Computed values

- Mg2Ir2Si(100) surface in P4/mbm, No. 127, 6.1 Å film: PBEsol work function 3.98 eV